Calculated properties

r²SCAN+rVV10 predicts that the Cu(110) surface carrying 2.8 adsorbed sulfur atoms per nm², with no termination before adsorption (0.72 nm² cell) (remark: from a provisional projection) has a mean ICOHP of the intact back bonds to Cu before the modification (surface Cu bonded to 1 S of the added atoms) of -0.90 eV and a mean ICOHP of the intact back bonds to Cu after the modification (surface Cu bonded to 1 S of the added atoms) of -0.82 eV.